Computed values

* Cs3RbTe2Cl8Br4 (P-4m2): r2SCAN+SOC ΔE_mix vs. I4/mmm Cs2TeCl4Br2 and I4/mmm Rb2TeCl4Br2 0.818 meV/atom
* RbCsTeCl4Br2 (I-4m2): TM (remark: doubtful: it includes the strain energy of another functional's geometry) ΔE_mix vs. I4/mmm Cs2TeCl4Br2 and I4/mmm Rb2TeCl4Br2 1.589 meV/atom